ScRuIr2B (space group P4/mmm)
functional: r²SCAN
unscreened free-carrier plasma energy ħω_p: 4.10 eV
lowest principal unscreened plasma frequency: 3.78 eV
lowest plasmon energy ħω_pl: 11.48 eV
solar absorptance at zero transmittance: 51 %
visible light transmission (VLT) through a 10 nm film: 21 %
bandwidth of hyperbolic dispersion: 0.00 eV

VCoNiPt (space group Pmmm, #47)
functional: r²SCAN
unscreened free-carrier plasma energy ħω_p: 4.19 eV
lowest principal unscreened plasma frequency: 4.04 eV
lowest plasmon energy ħω_pl: 22.60 eV
−ε′/ε″ (633 nm): 0.07
solar absorptance at zero transmittance: 34 %
visible light transmission (VLT) through a 10 nm film: 8 %

La4PtAgAu2 (space group R-3m)
functional: r²SCAN
unscreened free-carrier plasma energy ħω_p: 4.36 eV
lowest principal unscreened plasma frequency: 4.15 eV
lowest plasmon energy ħω_pl: 11.47 eV
−ε′/ε″ (633 nm): 0.34
solar absorptance at zero transmittance: 41 %
visible light transmission (VLT) through a 10 nm film: 36 %

Zr6C4Sb (space group Cmcm)
functional: r²SCAN
unscreened free-carrier plasma energy ħω_p: 2.55 eV
lowest principal unscreened plasma frequency: 1.68 eV
lowest plasmon energy ħω_pl: 19.00 eV
solar absorptance at zero transmittance: 51 %
visible light transmission (VLT) through a 10 nm film: 29 %
bandwidth of hyperbolic dispersion: 0.00 eV